Within r²SCAN+rVV10, the reaction 1/2 F2(g) → F(surface) on diamond (100) surface, initially bare with (2×1) symmetric dimers, with 19.8 × 10¹⁴ F atoms/cm² adsorbed (in-plane supercell area: 1.01 nm2) (remark: this method missed its lab check on metals; a rebuilt layer, which a real surface needn't reach; r2SCAN+rVV10's magnetism here may be an artefact; this coverage is unstable against its neighbours, or a lower structure was missed) is found to have a mean ΔE_rxn from zero up to this coverage of -3.18 eV and an average reaction energy from 15.8 per nm² to this coverage of -0.64 eV. The reaction 1/2 O2(g) → O(surface) on initially unpassivated ruthenium (10-10) surface with oxygen adsorbed to an areal density of 13.1 atoms/nm² (in-plane supercell area: 0.92 nm2) was studied in RPBE//r²SCAN+rVV10 (remark: r2SCAN+rVV10 missed its lab check; r2SCAN+rVV10's magnetism here may be an artefact), where its mean ΔE_rxn from zero up to this coverage equals -1.90 eV and its average reaction energy from 8.7 per nm² to this coverage equals -1.17 eV. The reaction NH2(surface) + 1/2 Br2(g) → Br(surface) + 1/2 N2(g) + H2(g) on reorganized amorphous Si3N4 surface with NH2 and NH terminations after displacement of 0.9 NH2 nm⁻² by Br (in-plane supercell area: 1.16 nm2) was studied in HSE06//r²SCAN+rVV10 (remark: not checked against measurements; its edge-sharing tetrahedra may be unusually reactive; one patch of a glass that a learned potential made), where its mean ΔE_rxn from zero up to this coverage equals 0.10 eV. The reaction HCl(g) → HCl(surface, split or whole) on initially bare Ge(100), with buckled dimers (p(2×2)), after adsorbing 3.1 HCl per nm² (1.28 nm² cell) was studied in rev-vdW-DF2//r²SCAN+rVV10 (remark: r2SCAN+rVV10 missed its lab check on metals), where its mean ΔE_rxn from zero up to this coverage equals -1.60 eV and its average reaction energy from 1.6 per nm² to this coverage equals -1.61 eV. Within HSE06//r²SCAN+rVV10, the reaction HCl(g) → HCl(surface, split or whole) on Si(111), with one H on each top Si atom, after adsorbing 0.9 HCl per nm² (1.15 nm² cell) (remark: r2SCAN+rVV10 missed its lab check on metals; a rebuilt layer, which a real surface needn't reach) is found to have a mean ΔE_rxn from zero up to this coverage of -0.06 eV. The reaction OH(surface) + 1/2 Br2(g) → Br(surface) + 1/2 O2(g) + 1/2 H2(g) on hydroxylated m-HfO2(001) [7.6 bridging OH nm⁻², 1.9 OH nm⁻² → Br] (in-plane supercell area: 1.05 nm2) was studied in RPBE//r²SCAN+rVV10 (remark: not checked against measurements), where its mean ΔE_rxn from zero up to this coverage equals 1.80 eV. Within r²SCAN+rVV10, the reaction 1/2 F2(g) → F(surface) on initially bare Al(110), after adsorbing 1.1 F per nm² (0.90 nm² cell) (remark: this method missed its lab check) is found to have a mean ΔE_rxn from zero up to this coverage of -4.56 eV. The reaction H(g) → H(surface) on initially unpassivated nickel (111) surface with hydrogen adsorbed to an areal density of 14.4 atoms/nm² (in-plane supercell area: 0.62 nm2) was studied in RPBE//r²SCAN+rVV10 (remark: r2SCAN+rVV10 missed its lab check; its electronic state is in doubt), where its mean ΔE_rxn from zero up to this coverage equals -2.62 eV.